DFT results

Crystal; Symmetry; Case; Method; Result
YTaC2; R-3m; -; r2SCAN; "calculated density 9.27 g/cc; energy above the convex hull of competing phases -13 meV per atom; cohesion energy 7.46 eV per atom; DOS at EF 0.14 per eV per atom"
HfTa2; P6_3/mmc; -; r2SCAN; bulk elastic modulus 163 GPa
cubic cesium lead fluoride; -; -; HSE06; calculated band-gap energy 3.71 eV
NaCaIn4; P-6m2; -; r2SCAN; "electrical resistivity due to phonon scattering at 300 K in the direction of highest conductivity, calculated with r²SCAN 23.64 μΩ-cm; ratio of the largest to the smallest principal resistivity calculated with r2SCAN 1.35; phonon-limited resistivity at 77 K from the Ziman formula (r2SCAN) 5.67 μΩ-cm; temperature coefficient of the phonon-limited resistivity at 300 K in r2SCAN 0.347 % per K; τ_Drude (300 K, r2SCAN) 11.2 fs; intraband plasma energy at the r2SCAN level 3.91 eV"
Ho2Ir3Nd2; R-3m; -; r2SCAN; "elastic shear modulus 40 GPa; elastic modulus (E) 105 GPa"
spinel cadmium indium sulfide; -; temperature: 300; HSE06; HSE06 κph(300 K) along the crystallographic c axis from the Peierls–Boltzmann equation 5.80 W/(m K)
Sr3Ta4O12; Im-3; (310) surface; r2SCAN; surface energy γ 1.32 J/m²
Gd3O6Sc; Cmc2_1; -; derived from displacements and Berry phases for the dielectric response (r²SCAN); lowest polar transverse optical phonon frequency ωTO 85 cm⁻¹
Ag2CdGeS4; I-4; element: Ge; r²SCAN+rVV10, harmonic; r2SCAN+vdW rms vibrational amplitude of Ge per Cartesian direction at 298 K 0.1074 Å
IInO6Sr; P-31c; -; r2SCAN; magnetic moment per atom 0.00 Bohr magnetons per atom
HfO6V2; C2/m; -; Boltzmann equation in the hybrid HSE06; "relative coherence contribution to the lattice thermal conductivity at 300 K (HSE06) 3.98 %; HSE06 average phonon linewidth-to-frequency ratio at 300 K 2.0 %"
AgZnGaS3; Cm; -; HSE06 with spin-orbit coupling where it matters, at 300 K; HSE06 electron DOS mass 0.20 m0